Calculated properties

Co in Fm-3m, solute Sn on the (111) surface, unreconstructed, with the B step (close-packed, with a triangular microfacet), on the vicinal (332) surface with terraces 11.3 Å wide, one Sn per 7.3 Å of step, with Sn as an adatom on the terrace, in an fcc hollow; PBEsol (remark: converged only to about 0.04 eV); change in the work function from the clean surface's -0.33 eV